Pb$_2$OClI (C2/m, No. 12), sulfur incorporated on the oxygen sublattice (S$_\text{O}$), 1/6 substitution | HISS | computed largest gap near E$_F$ 2.833 eV | computed energy separation between the highest filled and lowest empty states 2.833 eV
zirconium palladium germanide Zr$_2$PdGe$_2$ (P4/mbm, No. 127), neutral germanium antisite on the palladium site (Ge$_\text{Pd}$), 30-atom supercell, referenced to the pure elements | MACE-MPA-0 (machine-learned potential) | formation energy E$_f$ 1.18 eV